compound & space group & method & mean distance from the W site to its 10 nearest neighbours [Å] \\
\hline
W$_3$Al$_2$Si$_4$ & C2, #5 & r2SCAN & 2.660 \\